Computed values

Compound & Symmetry & Theory & Density [g/cm³] & Mean distance to the nearest neighbour [Å] & Mean distance from Si to its 4 nearest neighbours [Å] & Mean distance from Ge to its 4 nearest neighbours [Å] \\
\hline
CoSiGe & F-43m & r2SCAN & 6.566 & 2.358 & 2.358 & 2.358 \\